First-principles data

| Formula | Method | Remark | Standard deviation of the (0/-2) charge transition level over sites [eV] | Standard deviation of the (0/-1) charge transition level over sites [eV] | Standard deviation of the (-1/-2) charge transition level over sites [eV] | RMS deviation of E(0/-2) − E$_{V}$ from its site average [eV] | RMS deviation of E(0/-1) − E$_{V}$ from its site average [eV] | RMS deviation of E(-1/-2) − E$_{V}$ from its site average [eV] |
|---|---|---|---|---|---|---|---|---|
| interstitial O in amorphous InGaZnO4 | HSE06 (relaxed in HSE06) | a learned potential made the glass; not checked against measurements, and a related check on crystals missed | 0.21 | 0.38 | 0.23 | 0.26 | 0.40 | 0.29 |